r2SCAN gives Y3Bi5O12 (#217) a first moment of the normalized yttrium partial phonon density of states of 172 cm-1, a first moment of the normalized bismuth partial phonon density of states of 119 cm-1 and a first moment of the normalized oxygen partial phonon density of states of 388 cm-1.